Y2CuO4 [Cmce]; HSE; sizes of the largest moments within atomic spheres (Cu) 0.66 μB
Ba6MgGa2 [Immm]; r²SCAN; states at the Fermi level 0.72 per eV per atom
Co4NiRh2Pt2 [C2/m]; r²SCAN; states at the Fermi level per eV per atom of its element (Co 3d) 0.87; states at the Fermi level per eV per atom of its element (Ni 3d) 0.54; states at the Fermi level per eV per atom of its element (Rh 4d) 0.57; states at the Fermi level per eV per atom of its element (Pt 5d) 0.37
Au2Bi2In [P63/mmc]; r2SCAN+rVV10; nearest neighbours (Au–Au) 2.72 Å; nearest neighbours (Au–Bi) 2.89 Å; nearest neighbours (Au–In) 3.04 Å
As2Ba2EuO8 [R-3m]; r²SCAN; mean Bader charge (Ba) 1.64 e; mean Bader charge (Eu) 1.67 e; mean Bader charge (As) 2.78 e; mean Bader charge (O) -1.32 e
Sr2PdPt4As3 [P-4m2]; r²SCAN; interband ε2 (0.5 eV) 36; interband ε2 (0.75 eV) 27; interband ε2 (1 eV) 19; interband ε2 (1.25 eV) 15; interband ε2 (1.5 eV) 16; interband ε2 (2 eV) 15
La3GeTe2 [Immm]; r2SCAN+rVV10 (remark: metallic, and in good metals electrons carry most of the heat); bulk over shear modulus 1.77; longitudinal sound speed 4.08 km/s; transverse sound speed 2.31 km/s; mean sound speed 2.57 km/s; Debye temperature 239 K; minimum lattice thermal conductivity 0.47 W/(m K)
La8RuZn2 [C2/m]; r²SCAN; absorption of a small sphere in water (400 to 700 nm) 16 μm²/μm³; absorption of a small sphere in water (700 to 1350 nm) 4.0 μm²/μm³